First-principles data

RPA@r2SCAN predicts that AuSrGe3 in I4mm has an enthalpy of formation of -0.33 eV/atom.
MGGAC gives ordered Si0.5Ge0.5 in P-4m2 (+3% uniaxial strain along [100]) a calculated energy gap of 0.79 eV. Experiment gives Si0.5Ge0.5 (alloy, amorphous) an optical gap of 1.45 eV (film, hydrogenated a-Si,Ge:H, about 50 at.% Ge, glow discharge, Tauc plot).